First-principles data

orthorhombic Sn2SiGe3 (#36)
functional: GFN1-xTB (tight binding)
G_VRH: 26.97 GPa
E_Hill: 71.77 GPa
highest Γ-point phonon frequency of the simulation cell: 352.5 1/cm
energy relative to the composition-weighted average of SiGe and SnGe in their P63mc forms: -44.95 meV/atom
Poisson's ratio (Voigt–Reuss–Hill average): 0.331
calculated Vickers hardness (empirical relation): 4.072 GPa